DFT results

We ran r2SCAN on an O atom (bonded to 2 In and 1 Ga; 3.70 Å from the defect) at an O vacancy (charge +2; the missing O was bonded to 2 In, 1 Ga and 1 Zn; nearest metals In at 2.3 Å, In at 2.3 Å, Ga at 2.3 Å, Zn at 2.4 Å and Ga at 3.6 Å) in amorphous In-Ga-Zn oxide (In:Ga:Zn = 3:2:1) (remark: such values missed their lab check; a learned potential made the glass; includes a lasting rearrangement of the glass) and found that its quadrupole coupling C_Q of ¹⁷O is 3.27 MHz and its field-gradient asymmetry η is 0.70.